Simulation summary

amorphous Si3N4 film surface with NH2 and NH site densities of 4.3 and 4.3 nm⁻², respectively, (cyclopentadienyl)tris(dimethylamido)hafnium adsorbed on a full inhibitor layer of 1,2,4-triazole (bound by triazole + NH2* → C2H2N3* + NH3; 3.4 per nm²), less one molecule per cell,, cell footprint 1.16 nm²
functional: transition-state theory on rev-vdW-DF2//r2SCAN+rVV10
remark: not checked against measurements; one patch of a glass that a learned potential made; the slab has a lower form; with estimated vibrations
Arrhenius E_des for intact molecular desorption at 250 °C: 0.95 eV
150 °C rate constant for desorption as the intact molecule, as log10(k/s⁻¹): 7.7
250 °C rate constant for desorption as the intact molecule, as log10(k/s⁻¹): 9.9
350 °C rate constant for desorption as the intact molecule, as log10(k/s⁻¹): 11.4

bare W(110), (cyclopentadienyl)tris(dimethylamido)hafnium adsorbed on a full inhibitor layer of pyridine (bound by pyridine → C5H4N* + ½ H2; 4.7 per nm²), less one molecule per cell,, 1.48 nm² cell
functional: transition-state theory on rev-vdW-DF2//r2SCAN+rVV10
remark: not checked against measurements; with estimated vibrations
Arrhenius E_des for intact molecular desorption at 250 °C: 0.85 eV
150 °C rate constant for desorption as the intact molecule, as log10(k/s⁻¹): 9.0
250 °C rate constant for desorption as the intact molecule, as log10(k/s⁻¹): 10.9
350 °C rate constant for desorption as the intact molecule, as log10(k/s⁻¹): 12.2

a-Al2O3 (7.2 OH/nm²), MoCl5 adsorbed on a full inhibitor layer of benzenethiol (bound by PhSH + OH* → C6H5S* + H2O; 2.7 per nm²), cell footprint 1.11 nm²
functional: transition-state theory on rev-vdW-DF2//r2SCAN+rVV10
remark: not checked against measurements; one patch of a glass that a learned potential made; the slab has a lower form; with estimated vibrations
Arrhenius E_des for intact molecular desorption at 400 °C: 1.39 eV
250 °C rate constant for desorption as the intact molecule, as log10(k/s⁻¹): 6.0
400 °C rate constant for desorption as the intact molecule, as log10(k/s⁻¹): 9.0
550 °C rate constant for desorption as the intact molecule, as log10(k/s⁻¹): 10.9

amorphous SiO2 with 4.1 OH per nm², MoO2Cl2 adsorbed on a full inhibitor layer of 2,2,6,6-tetramethyl-3,5-heptanedione (enol) (bound by Hthd + OH* → C11H19O2* + H2O; 1.4 per nm²), 1.45 nm² cell
functional: transition-state theory on r2SCAN+rVV10
remark: not checked against measurements; one patch of a glass that a learned potential made; the reference layer relaxed to a lower form; the slab has a lower form; with estimated vibrations
Arrhenius E_des for intact molecular desorption at 400 °C: 0.61 eV
log10 of the desorption prefactor of the molecularly adsorbed species in s⁻¹ at 400 °C: 17.6
250 °C rate constant for desorption as the intact molecule, as log10(k/s⁻¹): 11.6
400 °C rate constant for desorption as the intact molecule, as log10(k/s⁻¹): 13.0

clean Mo(110), CF3COOH adsorbed, cell footprint 1.12 nm²
functional: transition-state theory on r2SCAN+rVV10
Arrhenius E_des for intact molecular desorption at 250 °C: 2.34 eV
log10 of the desorption prefactor of the molecularly adsorbed species in s⁻¹ at 250 °C: 18.5
150 °C rate constant for desorption as the intact molecule, as log10(k/s⁻¹): -9.4
250 °C rate constant for desorption as the intact molecule, as log10(k/s⁻¹): -4.1
350 °C rate constant for desorption as the intact molecule, as log10(k/s⁻¹): -0.5
450 °C rate constant for desorption as the intact molecule, as log10(k/s⁻¹): 2.1

bare Ru(0001), MoCl5 adsorbed on a full inhibitor layer of trimethoxy(propyl)silane (bound by Si(nPr)(OMe)3 → SiC6H15O3* + ½ H2; 1.9 per nm²), 1.57 nm² cell
functional: transition-state theory on r2SCAN+rVV10
remark: not checked against measurements; the inhibitors move aside, over an unknown barrier; with estimated vibrations
Arrhenius E_des for intact molecular desorption at 400 °C: 4.51 eV
log10 of the desorption prefactor of the molecularly adsorbed species in s⁻¹ at 400 °C: 18.6
250 °C rate constant for desorption as the intact molecule, as log10(k/s⁻¹): -24.9
400 °C rate constant for desorption as the intact molecule, as log10(k/s⁻¹): -15.2
550 °C rate constant for desorption as the intact molecule, as log10(k/s⁻¹): -9.0

clean TiN(100) surface, MoCl5 adsorbed, cell footprint 1.16 nm²
functional: transition-state theory on rev-vdW-DF2//r2SCAN+rVV10
remark: not checked against measurements
Arrhenius E_des for intact molecular desorption at 250 °C: 5.58 eV
150 °C rate constant for desorption as the intact molecule, as log10(k/s⁻¹): -47.3
250 °C rate constant for desorption as the intact molecule, as log10(k/s⁻¹): -34.6
350 °C rate constant for desorption as the intact molecule, as log10(k/s⁻¹): -26.0
450 °C rate constant for desorption as the intact molecule, as log10(k/s⁻¹): -19.8

bare Pt(111), HfCl4 adsorbed on a full inhibitor layer of ethanol (bound by EtOH → C2H5O* + ½ H2; 4.2 per nm²), 1.67 nm² cell
functional: transition-state theory on rev-vdW-DF2//r2SCAN+rVV10
remark: not checked against measurements; the reference layer relaxed to a lower form; with estimated vibrations
Arrhenius E_des for intact molecular desorption at 250 °C: 1.16 eV
150 °C rate constant for desorption as the intact molecule, as log10(k/s⁻¹): 3.3
250 °C rate constant for desorption as the intact molecule, as log10(k/s⁻¹): 6.0
350 °C rate constant for desorption as the intact molecule, as log10(k/s⁻¹): 7.8

a-HfO2 (6.7 OH/nm²), tetrakis(dimethylamido)hafnium adsorbed on a full inhibitor layer of bis(dimethylamino)dimethylsilane (bound by SiMe2(NMe2)2 + H* → SiC4H12N* + C2H7N; 1.7 per nm²), less one molecule per cell,, cell footprint 1.19 nm²
functional: transition-state theory on ωB97M-V//r2SCAN+rVV10
remark: not checked against measurements; one patch of a glass that a learned potential made; with estimated vibrations
Arrhenius E_des for intact molecular desorption at 250 °C: 1.38 eV
150 °C rate constant for desorption as the intact molecule, as log10(k/s⁻¹): 2.7
250 °C rate constant for desorption as the intact molecule, as log10(k/s⁻¹): 5.8
350 °C rate constant for desorption as the intact molecule, as log10(k/s⁻¹): 7.9

bare Cu(111), tetrakis(tert-butoxo)hafnium adsorbed on a full inhibitor layer of ethanol (bound by EtOH → C2H5O* + ½ H2; 4.7 per nm²), less one molecule per cell,, 1.48 nm² cell
functional: transition-state theory on optB88-vdW//r2SCAN+rVV10
remark: not checked against measurements; with estimated vibrations
Arrhenius E_des for intact molecular desorption at 250 °C: 1.13 eV
150 °C rate constant for desorption as the intact molecule, as log10(k/s⁻¹): 7.3
250 °C rate constant for desorption as the intact molecule, as log10(k/s⁻¹): 9.9
350 °C rate constant for desorption as the intact molecule, as log10(k/s⁻¹): 11.7